Simulation summary

With PET-MAD-S 1.6 (machine-learned potential), we obtain for delafossite ScCuO₂ (R3̄m) (-3.6% uniaxial strain along [0001], other dimensions held) a total energy per atom referenced to zero strain of 22.05 meV per atom and a uniaxial stress (tension positive) of -15.81 GPa. Calculations on zinc-blende SiC (+1% biaxial strain in the (111) plane, other dimensions held) with EDIP (force field) yield a total energy per atom referenced to zero strain of 3.642 meV per atom and a mean biaxial stress (tension positive) of 5.553 GPa. With SCAN+rVV10, we obtain for laitakarite (Bi₄Se₃) (R3̄m) (-1.5% uniaxial strain along [1-100]) a total energy per atom referenced to zero strain of 0.841 meV per atom and a uniaxial stress (tension positive) of -0.759 GPa. With r²SCAN, we obtain for Al₂CO (P4̄m2) (+1.5% biaxial strain in the (001) plane) a total energy per atom referenced to zero strain of 3.738 meV per atom and a mean biaxial stress (tension positive) of 3.600 GPa. With N12, we obtain for In4GaP3As2 (R3m) (+3% uniaxial strain along [11-20]) a total energy per atom referenced to zero strain of 5.968 meV per atom and a uniaxial stress (tension positive) of 2.552 GPa. With r2SCAN-L, we obtain for ordered Sr₀.₅Ca₀.₅O₂ (C2) (-1.5% biaxial strain in the (001) plane) a total energy per atom referenced to zero strain of 3.362 meV per atom and a mean biaxial stress (tension positive) of -2.310 GPa. With r2SCAN+rVV10, we obtain for GeS (P3m1) (+2% biaxial strain in the (0001) plane) a total energy per atom referenced to zero strain of 5.467 meV per atom and a mean biaxial stress (tension positive) of 1.793 GPa. With r²SCAN, we obtain for Mg₄Si₃GeN₈ (P1) (+2.4% uniaxial strain along [010], other dimensions held) a total energy per atom referenced to zero strain of 6.093 meV per atom and a uniaxial stress (tension positive) of 7.394 GPa. With r²SCAN, we obtain for tetragonal CaWO₄ (+2% uniaxial strain along [001]) a total energy per atom referenced to zero strain of 1.747 meV per atom and a uniaxial stress (tension positive) of 2.121 GPa. Calculations on NiAs-type BaO (P63/mmc) (+2.4% uniaxial strain along [1-100]) with SG4 yield a total energy per atom referenced to zero strain of 2.411 meV per atom and a uniaxial stress (tension positive) of 1.741 GPa. With PET-MAD-S 1.6+D3(BJ) (machine-learned potential), we obtain for beta-TeO₃ (-3% biaxial strain in the (0001) plane, other dimensions held) a total energy per atom referenced to zero strain of 16.56 meV per atom and a mean biaxial stress (tension positive) of -8.512 GPa. Calculations on ordered Sn₀.₅Ge₀.₁₂₅Si₀.₃₇₅ (R3m) (+2.25% shear strain between [1-100] and [0001]) with HISS yield a total energy per atom referenced to zero strain of 1.578 meV per atom and a shear stress τ of 0.836 GPa. Calculations on Cs2TlVSe4 (I-42m) (-1.5% uniaxial strain along [110]) with LDA yield a total energy per atom referenced to zero strain of 0.035 meV per atom and a uniaxial stress (tension positive) of -0.028 GPa. With LDA, we obtain for Sb₄Se₃ (R3̄m) (+2% uniaxial strain along [1-100], other dimensions held) a total energy per atom referenced to zero strain of 3.066 meV per atom and a uniaxial stress (tension positive) of 1.864 GPa. With PBEsol, we obtain for LaSbS₂F₂ (Pmn2₁) (+2.25% biaxial strain in the (001) plane) a total energy per atom referenced to zero strain of 6.366 meV per atom and a mean biaxial stress (tension positive) of 2.348 GPa. Calculations on Sr₂ScO₃Cl (P4/nmm) (-1.5% uniaxial strain along [110]) with PBEsol yield a total energy per atom referenced to zero strain of 1.904 meV per atom and a uniaxial stress (tension positive) of -2.492 GPa. With TM, we obtain for BaSrCa2P2O (I4mm) (-0.5% uniaxial strain along [001]) a total energy per atom referenced to zero strain of 0.225 meV per atom and a uniaxial stress (tension positive) of -0.469 GPa. Calculations on Mg3ZnO4 (P3m1) (+1.5% biaxial strain in the (0001) plane) with PET-OMat-S (machine-learned potential) yield a total energy per atom referenced to zero strain of 3.805 meV per atom and a mean biaxial stress (tension positive) of 3.251 GPa. Calculations on CrIr₃ (Pm3̄m) (+3% uniaxial strain along [111], other dimensions held) with MACE-MPA-0 (machine-learned potential) yield a total energy per atom referenced to zero strain of 24.56 meV per atom and a uniaxial stress (tension positive) of 17.76 GPa. With PET-MAD-S 1.6 (machine-learned potential), we obtain for MgZn₂S₂Se (I4̄m2) (+1.5% shear strain between [110] and [001]) a total energy per atom referenced to zero strain of 0.571 meV per atom and a shear stress τ of 0.566 GPa. Calculations on AlSiTe3 (C2/m) (+1.5% biaxial strain in the (001) plane, other dimensions held) with r2SCAN+rVV10 yield a total energy per atom referenced to zero strain of 5.177 meV per atom and a mean biaxial stress (tension positive) of 1.822 GPa. With MS1, we obtain for BeHF (I2₁2₁2₁) (-2% biaxial strain in the (100) plane) a total energy per atom referenced to zero strain of 2.649 meV per atom and a mean biaxial stress (tension positive) of -1.416 GPa. Calculations on Be₂Hg₂STe₃ (Pmm2) (-3% biaxial strain in the (001) plane) with vdW-DF2 yield a total energy per atom referenced to zero strain of 9.677 meV per atom and a mean biaxial stress (tension positive) of -1.671 GPa. With r²SCAN, we obtain for Ag2VPO6 (C2/m) (-2% biaxial strain in the (010) plane) a total energy per atom referenced to zero strain of 4.263 meV per atom and a mean biaxial stress (tension positive) of -2.919 GPa. With PET-OMAD-S (machine-learned potential), we obtain for SnSi₅ (I4̄m2) (-1.5% uniaxial strain along [001]) a total energy per atom referenced to zero strain of 1.170 meV per atom and a uniaxial stress (tension positive) of -1.090 GPa. With r²SCAN, we obtain for In₅SnSb₃Te (P1) (-3.6% uniaxial strain along [010]) a total energy per atom referenced to zero strain of 7.538 meV per atom and a uniaxial stress (tension positive) of -1.874 GPa. Calculations on MgZn₄S₃Se₂ (R3m) (+3.6% uniaxial strain along [1-100]) with PET-OMat-S (machine-learned potential) yield a total energy per atom referenced to zero strain of 6.634 meV per atom and a uniaxial stress (tension positive) of 2.668 GPa. With MACE-MPA-0 (machine-learned potential), we obtain for IrPdCuAl (F-43m) (-1% uniaxial strain along [110]) a total energy per atom referenced to zero strain of 0.707 meV per atom and a uniaxial stress (tension positive) of -1.621 GPa. Calculations on ordered W₀.₇₅Mo₀.₂₅Se₂ (P6̄m2) (-2.4% biaxial strain in the (0001) plane) with GFN1-xTB (tight binding) (remark: doubtful: it relaxed to a cell whose proportions differ from the given one's by over 8%) yield a total energy per atom referenced to zero strain of 13.54 meV per atom and a mean biaxial stress (tension positive) of -4.969 GPa. With Stillinger-Weber (force field), we obtain for ordered CdS₀.₇₅Te₀.₂₅ (Cm) (-1% uniaxial strain along [100]) a total energy per atom referenced to zero strain of 0.740 meV per atom and a uniaxial stress (tension positive) of -0.908 GPa. Calculations on Sr₂Li₂HfSe₅ (C2/m) (-1% biaxial strain in the (001) plane) with PET-OMAD-S (machine-learned potential) yield a total energy per atom referenced to zero strain of 1.374 meV per atom and a mean biaxial stress (tension positive) of -0.953 GPa. With CHGNet 0.3.0 (machine-learned potential), we obtain for Mg₂LaHgP₃ (P6₃/mmc) (+1.2% uniaxial strain along [11-20]) a total energy per atom referenced to zero strain of 0.483 meV per atom and a uniaxial stress (tension positive) of 0.569 GPa.